compound & symmetry & system & functional & result \\
\hline
Co8Fe & I4/mmm & - & MEAM (force field) & bulk modulus 202 GPa \\
AlAg2Mn2S6 & - & slab model of the (010) surface, roughly 10 angstroms thick, using the ordered phase's crystallographic axes & DFT-HSE06 & net magnetic moment μ 0.6 μ_B/atom \\